Computed values

HISS gives a Cu_Cr center in bcc Cr (substituted fraction x = 1/32) a DOS within ~0.4 eV of E_F of 0.403 states/eV per atom. r2SCAN meta-GGA predicts that a Cr_Zr center (8-fold site) in Mn5Si3-type Zr5Si3 (substituted fraction x = 1/20) has a substitution energy of 1.65 eV.